Calculated properties

crystal; space group; case; method; remark; result; experiment
CoMoNb6; Pmmm; -; MACE-MPA-0 (machine-learned potential); -; average volume per atom 17 Å^3/atom; -
cinnabar-type HgSe; P3221; +1.2% shear strain between [11-20] and [1-100]; HSE06+D3(BJ); -; calculated VBM–CBM gap 1.4 eV; unstrained HgSe (F-43m): band gap = 0.0 eV (zero-gap material)
NiK4P2; R-3m; -; HSE; not the ground state; calculated VBM–CBM gap 1.6 eV; -
BiNbO4; I41/amd; -; r²SCAN; -; "elastic stiffness constant C13 87.94 GPa; elastic stiffness constant C33 239.2 GPa; elastic stiffness constant C44 26.95 GPa; Voigt-Reuss-Hill Poisson ratio ν_VRH 0.372; longitudinal wave velocity of the polycrystalline aggregate 5.166 km/s; aggregate shear-wave velocity VS 2.335 km/s"; -
Fe4Mn2SiGe; P4/mmm; -; GGA-PBEsol; -; "crystal density 8.352 g cm⁻³; average nearest-neighbor distance 2.399 angstrom; unit-cell edge length a 3.929 angstrom; c lattice constant 5.590 angstrom; average of the 14 shortest interatomic distances from the Fe site 2.571 angstrom"; -
HgPbS2; P4/mmm; -; DFT-LDA; -; "electronic DOS in a window of about ±0.2 eV centered on the Fermi energy 0.227 states/eV per atom; mean Fermi velocity ⟨vF⟩ 7.488 10⁵ m/s; G_Hill 28.29 GPa; Hill-averaged Young's modulus 75.14 GPa; elastic stiffness constant C11 109.7 GPa; elastic stiffness constant C12 66.45 GPa"; -
C2Cl4N3P; Cmcm; -; DFT-LDA; -; lowest ω_opt(Γ) (< 0 if imaginary) 39.15 1/cm; -
Ti2NiTe4; C2/m; -; GGA-PBEsol; -; bulk modulus B 75 GPa; -
YScAl2N4; I-4m2; -; MACE-MPA-0 (machine-learned potential); without LO-TO splitting; highest phonon wavenumber at q = 0 (without LO–TO splitting) 640 1/cm; -
B11 AgTi; P4/nmm; uniaxially strained by +0.8% along [110]; HSE; -; calculated VBM–CBM gap 0.0 eV; -
Mn2Ni3Au3; Pmmm; -; r²SCAN; -; E_f -0.2 eV per atom; -
ScPS4; P-1; -0.75% biaxial strain in the (001) plane; HSE06+D3(BJ); -; calculated VBM–CBM gap 2.8 eV; -